compound & symmetry & system & functional & remark & result \\
\hline
tetragonal NaLaTi$_{2}$O$_{6}$ (sodium lanthanum titanate) & P4/mmm, No. 123 & - & r2SCAN & - & mean atomic volume 11.7 Å^3/atom \\
monoclinic Ga$_{6}$InP$_{4}$Sb$_{3}$ & Cm, No. 8 & uniaxial strain ∥ [010]: +1% & PBEsol+D3(BJ) & doubtful: the gap is so narrow that the bands may be crossed or inverted & calculated direct band gap 0.100 eV \\
tetragonal Al$_{4}$Ni$_{3}$Ru & P4/mmm, No. 123 & - & LDA & - & density of states N(E) averaged over approximately E$_{F}$ ± 0.2 eV 0.357 states/eV per atom \\
rhombohedral SbGaN$_{2}$ & R-3m, No. 166 & - & r²SCAN-L & - & density of states N(E) averaged over approximately E$_{F}$ ± 0.2 eV 0.133 states/eV per atom \\
orthorhombic Cu$_{4}$PbCdO$_{6}$ & Pmm2, No. 25 & fixed CaCdCu$_{4}$O$_{6}$ cell & r2SCAN & - & density of states N(E) averaged over approximately E$_{F}$ ± 0.4 eV 0.325 states/eV per atom \\
tetragonal AlIn$_{2}$As$_{3}$ & I4/mmm, No. 139 & fixed In$_{2}$GaAs$_{3}$ cell & r2SCAN & - & average nearest-neighbor distance 2.715 angstrom; average of the 6 shortest interatomic distances from the Al site 2.741 angstrom \\
Mg4ZnS5 & R3m & -0.75% uniaxial strain along [11-20] & AK13 & - & calculated E$_{g}$ 4.15 eV \\
La3Ag3Sb4 & I-43d & on the lattice of La3Au3Sb4 & PBEsol & - & calculated E$_{g}$ 0.48 eV \\
monoclinic C$_{10}$H$_{6}$B$_{2}$F$_{4}$N$_{4}$ & C2/m, No. 12 & under 6 GPa & GW (G0W0 from r²SCAN) & - & calculated E$_{g}$ 6.03 eV \\
trigonal ZnGeSe & P3m1, No. 156 & - & r²SCAN+SOC & - & formation energy per atom -0.01 eV per atom \\
Sr2AlNbO6 & Fm-3m & +3% biaxial strain in the (001) plane, other dimensions held & HSE06 & - & calculated direct band gap 4.434 eV; strain energy per atom 25.84 meV per atom; average in-plane normal stress (+ tensile, − compressive) 10.83 GPa \\
tetragonal SnFe$_{7}$ & I4/mmm, No. 139 & uniaxial strain ∥ [001]: -2% & PBEsol & - & net magnetic moment μ 1.95 μB/atom \\
FeAu3C6N6 & P-31m & - & PBEsol & - & volumetric mass density 5.325 g/cc; average nearest-neighbor distance 1.362 angstrom; a-axis lattice constant 6.182 angstrom; cell length c 7.566 angstrom; average of the 2 shortest interatomic distances from the Au site 1.951 angstrom \\
monoclinic BiYNa$_{2}$O$_{4}$ & P2/m, No. 10 & - & MACE-MPA-0 (machine-learned potential) & - & lowest optical phonon frequency at Γ (imaginary shown as negative) 56.43 1/cm \\
orthorhombic magnesium silicon nitride & Pna2$_{1}$, No. 33 & uniaxial strain ∥ [001]: +0.8% & r2SCAN & - & m$_{e}$* 0.36 m_e \\
cubic perovskite VBaO$_{3}$ & - & - & PBEsol & doubtful & reflectance R at λ = 589 nm 11.31 %; RI at 589 nm 1.990; imaginary refractive index (589 nm) 0.188; RI at 193 nm 1.982; imaginary refractive index (193 nm) 0.978 \\
orthorhombic CoLi$_{4}$N$_{2}$ & Immm, No. 71 & - & r²SCAN+rVV10 & - & mean atomic volume 12.4 Å^3/atom \\
rhombohedral WSi$_{4}$C$_{5}$ & R3m, No. 160 & - & PBEsol & - & mean atomic volume 10.8 Å^3/atom \\
tetragonal Pd$_{4}$Pt$_{4}$Fe & I4/mmm, No. 139 & - & PBEsol & - & formation energy per atom -0.11 eV per atom \\
tetragonal ScHf$_{3}$As$_{2}$ & P-4m2, No. 115 & - & GAM & - & mean atomic volume 18.8 Å^3/atom \\
BeZnSiGeAs4 & C2 & I-4 order & r2SCAN & - & mean atomic volume 20.7 Å^3/atom \\
monoclinic BiIn$_{2}$Sb & P2$_{1}$/m, No. 11 & +0.75% equibiaxial strain in (100) & MACE-MPA-0 (machine-learned potential) & - & mean atomic volume 31.6 Å^3/atom \\
tetragonal Al$_{2}$AgSe$_{4}$ & P-42m, No. 111 & fixed AgAl$_{2}$Te$_{4}$ cell & LDA & - & density of states N(E) averaged over approximately E$_{F}$ ± 0.2 eV 0.806 states/eV per atom; isotropic shear modulus μ (Hill approximation) 13.52 GPa; E$_{VRH}$ 30.58 GPa; elastic constant C$_{11}$ 29.71 GPa; elastic constant C$_{12}$ 10.36 GPa; elastic constant C$_{13}$ 5.05 GPa \\
trigonal Al$_{2}$TeO$_{6}$ & P-31m, No. 162 & - & r2SCAN & - & mean atomic volume 9.2 Å^3/atom \\